According to DFT (LDA), Zr₂C (space group R3̄m, No. 166) (lattice fixed to that of Ti₂C) has a density of states within about 0.2 eV of the Fermi level of 0.379 states/eV per atom and a mean Fermi velocity of 4.362 10⁵ m/s.